Computed values

Task: estimate the PBE result for Al on the Si site in beta-Si3N4 (1 out of 12) (remark: doubtful: the moment doesn't fit the electron count, so bands are partly filled on this k-mesh).
Answer: M_tot per cell 0.778 Bohr magnetons and maximum local spin moment 0.131 Bohr magnetons

Q: What does r2SCAN+rVV10 give for Fe substituting for Ni in ilmenite NiTiO3 (space group R-3) (12.5% Fe) (remark: not the ground state)?
A: The M_tot per cell is 18 Bohr magnetons and the maximum local spin moment is 3.480 Bohr magnetons.

Task: estimate the r2SCAN result for vanadium on the Sn site (site 2 of 2) in SnC (space group #186) (6.25% V doping, +0.8% biaxial strain in the (0001) plane).
Answer: M_tot per cell 1 Bohr magnetons and maximum local spin moment 0.831 Bohr magnetons

Task: estimate the PBEsol result for a neutral N-site vacancy (site 1 of 8) in ordered Sn0.5Ge1.5SiN4 (space group #6) (28-site supercell) (remark: doubtful).
Answer: M_tot per cell 0.187 Bohr magnetons and maximum local spin moment 0.034 Bohr magnetons

Task: estimate the r2SCAN result for Ge on the As site in Sr3As2O8 (space group #166) (1 out of 4).
Answer: M_tot per cell 1 Bohr magnetons and maximum local spin moment 0.218 Bohr magnetons

Task: estimate the PBE+rVV10L result for N substituting for O in rutile HfO2 (space group P42/mnm) (1 in 16).
Answer: M_tot per cell 1 Bohr magnetons and maximum local spin moment 0.499 Bohr magnetons

Task: estimate the PBEsol result for a neutral H interstitial in Pt3ZnO6 (space group Cmmm) (30-atom cell) (remark: doubtful: the moment doesn't fit the electron count, so bands are partly filled on this k-mesh).
Answer: M_tot per cell 0.775 Bohr magnetons and maximum local spin moment 0.049 Bohr magnetons

Task: estimate the PBEsol result for a neutral P-site vacancy in 3C-GaP (32-site supercell) (remark: doubtful).
Answer: M_tot per cell 0.330 Bohr magnetons and maximum local spin moment 0.025 Bohr magnetons